interstitial H near the monoclinic HfO2(001)/amorphous SiO2 interface, 0.6 Å into the monoclinic HfO2 from interface 2, bonded to 1 O at charge +2, bonded to 1 Hf + 1 Si at charge -1 by HSE06 (remark: one site in one model; a lower state of another sort isn't counted; the H stays a proton, with its electrons on the stack's own atoms; its depth differs with its charge; this method missed its lab check) -> U_eff = E(q+1) + E(q−1) − 2E(q) at q = +1 5.47 eV, U_eff = E(q+1) + E(q−1) − 2E(q) at q = 0 -1.88 eV
O2 interstitial in amorphous In-Zn oxide with a cation ratio of In:Zn = 5:1, at a site beside a void where it rests at charge 0 as a triplet O2 molecule, with O bonded to no metal, and O bonded to no metal by DD-PBE0 (remark: a learned potential made the glass; not checked against measurements, and a related check on crystals missed; one site in one model; includes a lasting rearrangement of the glass) -> defect correlation energy U_eff 0.17 eV
N_O in amorphous Ga-Zn oxide (Ga:Zn = 5:1), at an O site originally bonded to Ga at 1.80 Å, Ga at 1.83 Å, Zn at 2.03 Å by r²SCAN (remark: a learned potential made the glass; not checked against measurements, and a related check on crystals missed; a single hole may be bound too weakly; one site in one model) -> defect correlation energy U_eff 0.11 eV
threefold-coordinated N with a dangling bond (bonded to two Si and one Ga) near Si3N4/Al0.25Ga0.75N interfaces on polar Al0.25Ga0.75N faces, 1.1 Å into the amorphous Si3N4 from interface 1, the metal face, (0001), of Al0.25Ga0.75N against Si3N4 by TASK (remark: one site in one model; the same calculation in HSE06 missed its lab check) -> U_eff = E(q+1) + E(q−1) − 2E(q) at q = 0 0.62 eV
a Si vacancy near the interface of pseudomorphic Si0.75Ge0.25 on Si(001), 7.6 Å into the Si0.75Ge0.25 from interface 1, at a site bonded to 1 Ge + 3 Si by TASK (remark: one site in one model; the same calculation in HSE06 missed its lab check) -> U_eff = E(q+1) + E(q−1) − 2E(q) at q = +1 0.00 eV, U_eff = E(q+1) + E(q−1) − 2E(q) at q = 0 0.71 eV, U_eff = E(q+1) + E(q−1) − 2E(q) at q = -1 0.15 eV
O vacancy near the amorphous ZrO2/amorphous Al2O3 interface, 1.1 Å into the amorphous Al2O3 from interface 2, at a site bonded to 2 Al + 1 Zr by HSE06 (remark: one site in one model; a lower structure may be missing; this method missed its lab check) -> U_eff = E(q+1) + E(q−1) − 2E(q) at q = +1 -0.51 eV
V_C near the interface of 4H-SiC with SiO2 on both polar c-plane faces, 3.8 Å into the 4H-SiC from interface 1, the Si face, (0001), of 4H-SiC against SiO2, at a site bonded to 4 Si by TASK (remark: one site in one model; the same calculation in HSE06 missed its lab check) -> U_eff = E(q+1) + E(q−1) − 2E(q) at q = +1 0.27 eV, U_eff = E(q+1) + E(q−1) − 2E(q) at q = 0 0.83 eV, U_eff = E(q+1) + E(q−1) − 2E(q) at q = -1 0.03 eV
N occupying the oxygen site in a-In2O3, at an O site originally bonded to In at 2.02 Å, In at 2.10 Å, In at 2.16 Å by HSE06 (remark: a learned potential made the glass; not checked against measurements, and a related check on crystals missed; a single hole may be bound too weakly; one site in one model) -> defect correlation energy U_eff 0.60 eV
interstitial O in amorphous In-Ga oxide (In:Ga = 1:2), at a site where it rests at charge 0 as a peroxide ion, with O bonded to Ga at 1.90 Å, Ga at 1.97 Å, and O bonded to In at 2.15 Å, In at 2.26 Å by HISS (remark: a learned potential made the glass; not checked against measurements, and a related check on crystals missed; a single hole may be bound too weakly; one site in one model) -> defect correlation energy U_eff -1.08 eV
oxygen interstitial (O_i) in amorphous In-Ga oxide with In:Ga = 3:1, at a site where it rests at charge 0 as a peroxide ion, with O bonded to In at 2.09 Å, In at 2.23 Å, and O bonded to In at 2.20 Å, In at 2.22 Å by HSE06 (remark: a learned potential made the glass; not checked against measurements, and a related check on crystals missed; a single hole may be bound too weakly; one site in one model) -> defect correlation energy U_eff -0.82 eV
oxygen interstitial (O_i) in amorphous InGaZnO4, at a site where it rests at charge 0 as a peroxide ion, with O bonded to Ga at 1.91 Å, Ga at 2.08 Å, and O bonded to Zn at 2.00 Å, In at 2.17 Å by HISS (remark: a learned potential made the glass; not checked against measurements, and a related check on crystals missed; a single hole may be bound too weakly; one site in one model; includes a lasting rearrangement of the glass; a lower form of another sort isn't counted) -> defect correlation energy U_eff -1.11 eV
missing oxygen atom near the interface of o-Hf0.5Zr0.5O2(100) on a-SiO2, 3.0 Å into the amorphous SiO2 from interface 1, at a site bonded to 2 Si by TASK (remark: one site in one model; the same calculation in HSE06 missed its lab check) -> U_eff = E(q+1) + E(q−1) − 2E(q) at q = +1 0.09 eV